Simulation summary

When the gas-phase insertion TaF5 + SiCl2 → Ta(SiCl2F)F4 is calculated with ωB97X-D3(BJ), the distance in the product between the formerly bonded Ta and F atoms is 3.58 Å, the BO_Mayer(Ta–F) of the broken bond in the product is 0.00, the d(Ta–Si) of the new bond in the product is 2.61 Å, the MBO of the newly formed Ta–Si bond in the product is 0.91, the d(Si–F) of the new bond in the product is 1.59 Å and the MBO of the newly formed Si–F bond in the product is 1.18. We ran r2SCAN on r2SCAN+rVV10 geometries on a slab model of the tetragonal ZrO2 (001) surface (P42/nmc, free-standing, 6 cation layers) (indexed with a = 3.6 Å, b = 3.6 Å, c = 5.2 Å, coverage of 1 HCl per 26 Å² on each surface) (remark: not checked against measurements) and found that its total energy of the corresponding bulk phase relative to the bulk m-phase (P21/c) is 79.8 meV per cation. When the reaction Ru(tmm)(CO)3 → C7H5O3Ru* + H* (by C-H scission; Ru(tmm)(CO)3 = tricarbonyl(trimethylenemethane)ruthenium) on bare iridium(111) (A = 1.02 nm², P = 10 Pa) is calculated with transition-state theory on optB88-vdW//r2SCAN+rVV10 (remark: r2SCAN+rVV10 missed its lab check on sticking probabilities; the adsorbed molecule has a nearly broken bond; with estimated vibrations), the Arrhenius activation energy of the surface reaction starting from the adsorbed state at 250 °C is 0.75 eV and the lg(k/s⁻¹) for the reaction starting from the adsorbed state, 250 °C is 5.8. When a Ga atom (neighbours O at 1.81, 1.83, 1.87 and 1.88 Å; nearest metal Zn at 3.01 Å) in a-InGaZnO4 (cooling rate 3 K/ps) (defect-free, melt-quenched sample 1) is calculated with LAK ΔSCF on r2SCAN geometries (remark: not checked against measurements; a learned potential made the glass), the Ga 2p binding energy relative to the average for gallium in the defect-free film is -0.30 eV. When Ni(CH2CHCH) adsorbed on Al/Ni-terminated NiAl(110) precovered with 6.4 Al(CH3) per nm² (0.94 nm² cell) is calculated with optB88-vdW//rev-vdW-DF2 (remark: the same calculation in rev-vdW-DF2 missed its lab check on clean surfaces; the layer rearranges into a higher form than its reference, and a lower one may exist; an adsorbed state may be short-lived), the E_form (ref. Ni(s), CH4(g), H2(g)) is 4.38 eV and the change in adsorbate binding energy from the clean surface (positive = weakened, negative = strengthened) is 0.55 eV. When cyclo[C(CHC)CHCHCHCH]* → cyclo[C(CC)CHCHCHCH]* + H* on Mo(110) is calculated with RPBE//rev-vdW-DF2, the energy barrier for the surface reaction from the adsorbed initial state is 0.84 eV. When a N–H defect pair (N_{O}–H_{i}) in monoclinic gallium(III) oxide (charge +1, spin 1/2, on the O site with 3 Ga at a mean 1.87 Å, about C1 symmetry, nucleus: Ga with 3 O at 1.83 to 1.87 Å and 1 N at 1.89 Å, 1.89 Å from the atom with the most spin) is calculated with r2SCAN on HSE06 geometries (remark: this charge is never the stable one), the CQ(⁶⁹Ga) is 15.1 MHz and the Voronoi atomic spin population ρ is -0.003 electrons. We ran rev-vdW-DF2 on the reaction Cu(CF3C(O)CC(CF3)O)(cod)* → Cu(cod)* + CF3C(O)CC(CF3)O* on Al-terminated θ-CuAl2(001) (cod: 1,5-cyclooctadiene) (remark: the barrier may be far too high, as the path may not begin at the reactant's lowest pose) and found that its stretched Cu-O bond length in the TS geometry (bond breaking) is 2.82 Å, its magnitude of the TS imaginary frequency with the slab atoms held fixed is 42 cm-1, its Bader charge on the adsorbate in the transition state (net) is -3.62 e and its ZPE correction to Ea,fwd is 0.04 eV. When a C atom (in a molecule with no bond to the surface; bonded to 2 C and N) of intact adsorbed aniline on Si(100)-(2×1), with one OH and one H on each dimer, and every OH on the same side of the row (coverage 0.85 per nm²) is calculated with HSE06 ΔSCF on r2SCAN+rVV10 geometries, the BE(C 1s) relative to E_vac of the surface prior to adsorption (single-line experimental calibration) is 290.54 eV. We ran r2SCAN ΔSCF on B on C's site next to F on C's site in 4H-SiC in P63mc (4H polytype, charge 0, on the C site with 4 Si at 1.89 Å, atom: B with 4 Si at 1.92 to 1.97 Å, part of the defect) (remark: such values missed their lab check, which had only other elements) and found that its B 1s core-level shift with respect to B_Si in the -1 charge state is -3.13 eV, its B 1s initial-state CLS vs. B_Si (q = -1) is -2.82 eV and its final-state component of the B 1s CLS (vs. B_Si with q = -1) is -0.31 eV. We ran harmonic transition-state theory on optB88-vdW//rev-vdW-DF2 on the reaction RuO(Cp)* → RuO* + (Cp)* on Ru(10-11) (remark: the same calculation in rev-vdW-DF2 missed its lab check on barriers; DFT didn't follow the whole path) and found that its log10 of the rate constant of the forward reaction in s⁻¹ at 200 °C is 5.9, its log10 of the rate constant of the forward reaction in s⁻¹ at 300 °C is 7.1, its log10 of the rate constant of the forward reaction in s⁻¹ at 400 °C is 7.9 and its log10(k_rev/s⁻¹) at 300 °C, per site at unit coverages is 4.9. We ran ωB97M-V//ωB97X-D3(BJ) on O⁺ fragment ion production via e⁻ + CF3CO → CF3C + O⁺ + 2e⁻ in the gas phase (parent molecule: trifluoroacetyl radical) (remark: not checked against measurements; unsure, as CCSD(T) disagrees) and found that its thermochemical reaction threshold ΔE(0 K) is 21.84 eV.